Calculations on IrNi3 [C2/m] with rMS-RPBEl yield a density of states within about 0.2 eV of the Fermi energy of 1.171 states/eV per atom, a mean carrier speed at the Fermi energy of 2.650 10⁵ m/s, a spin polarization near the Fermi level of -29.84 % and a largest atomic spin magnetic moment of 0.763 μ_B.